1. Sr4N2Te [No. 63]: r2SCAN+rVV10 a-axis hole effective mass 0.96 m_0, hole effective mass along [010] 2.9 m_0, c-axis hole mass m_h,c 3.0 m_0
2. AgSbS2 [Fdd2]: r2SCAN hole effective mass along [010] 0.18 m_0, a-axis hole effective mass 0.29 m_0, c-axis hole mass m_h,c 0.31 m_0
3. LiYSc4S8 [R3m]: r2SCAN m_h* (ab plane) 1.3 m_0, c-axis hole mass m_h,c 2.7 m_0
4. KCrAs2O7 [No. 2]: r2SCAN+U hole effective mass at 5° from the b axis 14 m_0, hole effective mass m_h* at 13° from [001] 26 m_0
5. LaScMoO6 (lanthanum scandium molybdenum oxide) [No. 149]: r2SCAN m_h* (ab plane) 3.2 m_0, c-axis hole mass m_h,c 2.0 m_0
6. RbMgTiBr6 (rubidium magnesium titanium bromide) [No. 15]: r2SCAN+U+rVV10 hole effective mass at 4° from the a axis 2.8 m_0, valence-band hole effective mass at an angle of 4° to the reciprocal axis c* 17 m_0
7. BaSrCdAs2 (barium strontium cadmium arsenide) [No. 36]: r2SCAN+rVV10 a-axis hole effective mass 0.25 m_0, hole effective mass along [010] 0.62 m_0, c-axis hole mass m_h,c 1.1 m_0
8. ordered Cs1.5K0.5Po [No. 115]: r2SCAN+rVV10 m_h* (ab plane) 3.9 m_0, c-axis hole mass m_h,c 1.6 m_0
9. Cs4NpS4 (cesium neptunium sulfide) [No. 121]: r2SCAN+rVV10 m_h* (ab plane) 34 m_0
10. Cs2C3HO3N3·2H2O [No. 44]: r2SCAN c-axis hole mass m_h,c 4.9 m_0, a-axis hole effective mass 18 m_0
11. antimonselite (Sb2Se3): r2SCAN+rVV10 c-axis hole mass m_h,c 0.54 m_0, hole effective mass along [010] 0.92 m_0, a-axis hole effective mass 2.9 m_0
12. delta-Y2S3 [No. 11]: r2SCAN hole effective mass at 38° from the a axis 0.98 m_0, hole effective mass along [010] 1.1 m_0, valence-band hole effective mass at an angle of 38° to the reciprocal axis c* 2.5 m_0